ωB97X-D3(BJ) predicts that the gas-phase oxidative addition of SiH₂Cl₂ to CuCl to form Cu(SiH₂Cl)Cl₂ (remark: a species has a lower, rearranged form; a species is a high-lying triplet, not what would really form) has a charge on the copper centre in the product by Hirshfeld partitioning of 0.47 e. ωB97X-D3(BJ) gives the gas-phase oxidative addition of CH₄ to CuCl to form CuH(CH₃)Cl (remark: a species has a lower, rearranged form) a charge on the copper centre in the product by Hirshfeld partitioning of 0.44 e. ωB97X-D3(BJ) predicts that the gas-phase oxidative addition of H₂O to CuCl to form CuH(OH)Cl (remark: a species has a lower, rearranged form; a species is a high-lying triplet, not what would really form) has a charge on the copper centre in the product by Hirshfeld partitioning of 0.55 e.